Within PBE+D3(BJ), rhombohedral bismuth telluride (remark: doubtful: the gap is so narrow that the bands may be inverted) is found to have an average electron effective mass of 0.08 m_e. Experiment gives it an electron mass of 0.58 m_e (tetradymite, density-of-states).